low-density a-InGaZnO4 model with ρ = 4.75 g·cm⁻³, Ga atom (neighbours O at 1.79, 1.82, 1.85 and 1.95 Å; nearest metal Zn at 3.12 Å), defect-free, quenched sample 4
functional: r²SCAN
remark: not checked against measurements; a learned potential made the glass
initial-state ΔBE(Ga 1s) vs. the Ga mean in the defect-free film: 0.26 eV